Calculated properties

Compound, System, Theory, Remark, Result
amorphous SiO2 with 4.1 OH per nm², "bis(acetylacetonato)dicarbonylruthenium adsorbed on a full inhibitor layer of bis(dimethylamino)dimethylsilane (bound by SiMe2(NMe2)2 + H* → SiC4H12N* + C2H7N; 2.1 per nm²), less one molecule per cell,, 1.45 nm² cell", r²SCAN+rVV10, one patch of a glass that a learned potential made; the reference layer relaxed to a lower form; the slab has a lower form, "closest O···H contact, O of the molecule to H of the surface 1.67 Å; z(Ru, precursor) − z(top heavy atom, undisturbed layer) 0.2 Å; Bader net charge of the adsorbate 0.02 e"
amorphous Si3N4 with 4.3 NH2 and 4.3 NH per nm², "MoO2Br2 adsorbed on a full inhibitor layer of acetylacetone (enol) (bound by Hacac + NH2* → C5H7O2* + NH3; 3.4 per nm²), less one molecule per cell,, 1.16 nm² cell", r²SCAN+rVV10, one patch of a glass that a learned potential made; the slab has a lower form, "closest O···H contact, O of the molecule to H of the surface 2.23 Å; shortest Mo–O distance between the molecule and an inhibitor (Mo in the molecule, O in the inhibitor) 2.16 Å; z(Mo, precursor) − z(top heavy atom, undisturbed layer) -0.5 Å; Bader net charge of the adsorbate -0.15 e"
a-Al2O3 (7.2 OH/nm²), "MoO2Cl2 adsorbed on a full inhibitor layer of pivalic acid (bound by tBuCOOH + OH* → C5H9O2* + H2O; 3.6 per nm²), less one molecule per cell,, 1.11 nm² cell", r²SCAN+rVV10, one patch of a glass that a learned potential made; the slab has a lower form, "closest O···H contact, O of the molecule to H of the surface 1.98 Å; closest Mo···O contact, Mo of the molecule to O of the surface 2.18 Å; closest O···Al contact, O of the molecule to Al of the surface 2.00 Å; z(Mo, precursor) − z(top heavy atom, undisturbed layer) -1.9 Å; Bader net charge of the adsorbate -0.18 e"
"native oxide of tungsten, modeled as amorphous WO3 with 4.1 OH per nm²", "bis(acetylacetonato)dicarbonylruthenium adsorbed, 1.46 nm² cell", r²SCAN+rVV10, one patch of a glass that a learned potential made, "closest O···H contact, O of the molecule to H of the surface 1.79 Å; percentage elongation of the most stretched Ru-O bond of the adsorbate 6 %; Bader net charge of the adsorbate 0.09 e"